crystal; case; theory; remark; minimum B-Mo distance [Å]; Bader partial charge on the B solute [e]; additional expansion perpendicular to the boundary plane vs. the clean boundary [Å]
B at the Σ5 (310)[001] symmetric tilt grain boundary in bcc Mo; interstitial, 6.37 solute atoms per nm²; r2SCAN meta-GGA; the solute changed the boundary's structure; 2.30; -1.09; 0.21